When LaPd2Au3 in P6/mmm is calculated with DFT (r2SCAN), the unscreened plasma energy of free electrons is 3.48 eV, the least unscreened plasma energy over polarisations is 3.34 eV, the lowest plasmon is 21.66 eV, the plasmonic quality −ε1/ε2 at 633 nm is 0.14, the sunlight absorbed by an opaque piece is 36 % and the daylight through a 10 nm film is 25 %.